formula & symmetry & theory & theoretical band gap [eV] \\
\hline
HfCoIn & Cmcm, orthorhombic & r2SCAN meta-GGA & 0.00 \\